zirconium nickel oxide (Zr3NiO) (Cmcm, no. 63), ε_biax = +1% in the (001) plane by MACE-MPA-0 (machine-learned potential) (remark: without LO-TO splitting) -> highest phonon wavenumber at q = 0 (without LO–TO splitting) 331 cm⁻¹
In4NP3 (Pmm2, no. 25) by DFT (r2SCAN) -> calculated VBM–CBM gap 0.00 eV
ordered W0.75Mo0.25C (P-6m2, no. 187) by PET-OMat-S (machine-learned potential) (remark: without LO-TO splitting) -> highest phonon wavenumber at q = 0 (without LO–TO splitting) 749 cm⁻¹
CdRuNiPb (F-43m) by hybrid DFT (HSE06) -> C44 64.29 GPa, ν_VRH 0.395